## low-density a-InGaZnO$_4$ (ρ = 5.53 g/cm³), In atom (bonded to 6 O at 2.10 to 2.55 Å), quenched structure 1, no defects
HSE06 on r2SCAN geometries results
remark: such values missed their lab check, which had only other elements; a learned potential made the glass
quadrupole coupling C_Q of ¹¹⁵In: 240 MHz